amorphous In-Ga-Zn oxide (In:Ga:Zn = 1:3:6), Zn atom (bonded to 5 O; 3.28 Å from the defect) at an O vacancy holding two H (charge 0; as two H on metals; the missing O was bonded to 1 Ga and 3 Zn; nearest metals Ga at 1.6 Å, Zn at 2.1 Å, Zn at 2.2 Å, Zn at 2.7 Å and Zn at 3.4 Å) by HSE06 on r²SCAN geometries (remark: such values missed their lab check; a learned potential made the glass) -> electric quadrupole interaction constant C_Q(⁶⁷Zn) 33.8 MHz
amorphous In-Zn oxide (In:Zn = 2:1), Zn atom (bonded to 4 O; to 5 O without the defect; 2.64 Å from the defect) at interstitial H (charge -1; as H on metal; nearest metals In at 1.8 Å, In at 1.9 Å, Zn at 2.6 Å, In at 3.2 Å and Zn at 3.5 Å) by r2SCAN (remark: such values missed their lab check; a learned potential made the glass; usually not the lowest form at this charge) -> electric quadrupole interaction constant C_Q(⁶⁷Zn) 22.0 MHz, asymmetry parameter of the nuclear quadrupole interaction 0.80
amorphous Ga-Zn oxide (Ga:Zn = 1:1), Zn atom (with a share of the trapped electrons; neighbours O at 1.92, 2.05 and 2.29 Å; nearest metal Ga at 2.33 Å; 4.18 Å from the defect) at interstitial H (charge -1; as a hydroxyl; nearest metals Zn at 2.4 Å, Zn at 2.4 Å, Zn at 2.5 Å, Zn at 2.6 Å and Ga at 2.7 Å) by HSE06 on r²SCAN geometries (remark: such values missed their lab check; a learned potential made the glass; metals trap two of the electrons; includes a lasting rearrangement of the glass) -> electric quadrupole interaction constant C_Q(⁶⁷Zn) -30.9 MHz, asymmetry parameter of the nuclear quadrupole interaction 0.76
amorphous In-Zn-O with In:Zn = 1:5, Zn atom (bonded to 4 O; 2.98 Å from the defect) at an O vacancy with one H 3.5 Å away (charge -1; as H on metal; the missing O was bonded to 1 In and 3 Zn; the metals nearest to the vacant site are In at 1.6 Å, Zn at 1.9 Å, Zn at 2.6 Å, Zn at 2.6 Å and Zn at 3.0 Å) by HSE06 on r²SCAN geometries (remark: such values missed their lab check; a learned potential made the glass; metals trap two of the electrons, and in HSE06 such forms are almost never as stable as charge +1; includes a lasting rearrangement of the glass) -> electric quadrupole interaction constant C_Q(⁶⁷Zn) -23.6 MHz
amorphous Ga-Zn-O with Ga:Zn = 1:5, Zn atom (bonded to 3 O and 1 H; to 4 O without the defect; 1.90 Å from the defect) at an O vacancy holding two H (charge +2; as one H on metal and a hydroxyl; the missing O was bonded to 2 Ga and 1 Zn; nearest metals Ga at 1.7 Å, Zn at 2.0 Å, Ga at 2.9 Å, Zn at 3.0 Å and Ga at 3.3 Å) by r2SCAN (remark: such values missed their lab check; a learned potential made the glass) -> electric quadrupole interaction constant C_Q(⁶⁷Zn) 27.2 MHz, asymmetry parameter of the nuclear quadrupole interaction 0.58
amorphous indium gallium zinc oxide with an atomic ratio of In:Ga:Zn = 3:1:1, Zn atom (bonded to 3 O; 3.65 Å from the defect) at an O vacancy holding one H (charge -1; as H on metal; the missing O was bonded to 2 In and 2 Zn; nearest metals Zn at 1.8 Å, Zn at 1.9 Å, In at 2.1 Å, In at 2.6 Å and Zn at 3.7 Å) by LAK on r²SCAN geometries (remark: such values missed their lab check; a learned potential made the glass; it may ionize in a larger cell; metals trap two of the electrons, and in HSE06 such forms are almost never as stable as charge +1) -> electric quadrupole interaction constant C_Q(⁶⁷Zn) 17.9 MHz
amorphous In-Zn-O with In:Zn = 1:3, Zn atom (bonded to 4 O at 1.93 to 2.05 Å), defect-free quenched configuration #5 by HSE06 on r²SCAN geometries (remark: such values missed their lab check; a learned potential made the glass; the sign means little, as η is near 1) -> electric quadrupole interaction constant C_Q(⁶⁷Zn) 21.5 MHz
amorphous indium gallium zinc oxide with an atomic ratio of In:Ga:Zn = 5:1:6, Zn atom (bonded to 4 O; 3.75 Å from the defect) at an O vacancy with one H 3.2 Å away (charge -1; as H on metal; the missing O was bonded to 1 In, 1 Ga and 1 Zn; the metals nearest to the vacant site are In at 1.7 Å, In at 2.0 Å, In at 2.3 Å, Zn at 2.3 Å and Zn at 3.7 Å) by r2SCAN (remark: such values missed their lab check; a learned potential made the glass; the structure isn't a minimum in HSE06; metals trap two of the electrons, and in HSE06 such forms are almost never as stable as charge +1) -> electric quadrupole interaction constant C_Q(⁶⁷Zn) -14.7 MHz, asymmetry parameter of the nuclear quadrupole interaction 0.45
amorphous In-Zn-O with In:Zn = 1:2, Zn atom (bonded to 4 O; 3.68 Å from the defect) at an O vacancy (charge 0; the missing O was bonded to 2 In and 2 Zn; nearest metals Zn at 1.7 Å, In at 2.1 Å, In at 2.1 Å, Zn at 2.7 Å and Zn at 3.3 Å) by LAK on r²SCAN geometries (remark: such values missed their lab check; a learned potential made the glass; it may ionize in a larger cell) -> electric quadrupole interaction constant C_Q(⁶⁷Zn) 16.2 MHz
amorphous indium gallium zinc oxide with an atomic ratio of In:Ga:Zn = 1:1:2, Zn atom (with a share of the trapped electrons; neighbours O at 1.96, 1.96 and 2.19 Å; nearest metal Ga at 2.51 Å; 1.58 Å from the defect) at an O vacancy holding one H (charge -1; as H on metal; the missing O was bonded to 1 Ga and 2 Zn; nearest metals Zn at 1.6 Å, Ga at 1.7 Å, Zn at 2.1 Å, Zn at 3.2 Å and Ga at 3.3 Å) by r2SCAN (remark: such values missed their lab check; a learned potential made the glass; it may ionize in a larger cell; metals trap two of the electrons, and in HSE06 such forms are almost never as stable as charge +1) -> electric quadrupole interaction constant C_Q(⁶⁷Zn) 20.9 MHz, asymmetry parameter of the nuclear quadrupole interaction 0.20
a-InGaZnO<sub>4</sub> cooled at a rate of 3 × 10¹² K/s, Zn atom (bonded to 5 O; 3.71 Å from the defect) at an O vacancy (charge +2; the missing O was bonded to 2 In, 1 Ga and 1 Zn; nearest metals Zn at 2.3 Å, Ga at 2.3 Å, In at 2.4 Å, In at 2.4 Å and Zn at 3.7 Å) by HSE06 on r²SCAN geometries (remark: such values missed their lab check; a learned potential made the glass) -> electric quadrupole interaction constant C_Q(⁶⁷Zn) -15.0 MHz
amorphous indium gallium zinc oxide with an atomic ratio of In:Ga:Zn = 2:1:3, Zn atom (bonded to 4 O; 3.33 Å from the defect) at interstitial H (charge +1; as a hydroxyl; nearest metals In at 2.6 Å, Ga at 2.6 Å, In at 2.7 Å, In at 3.1 Å and In at 3.2 Å) by HSE06 on r²SCAN geometries (remark: such values missed their lab check; a learned potential made the glass; includes a lasting rearrangement of the glass; the sign means little, as η is near 1) -> electric quadrupole interaction constant C_Q(⁶⁷Zn) -25.2 MHz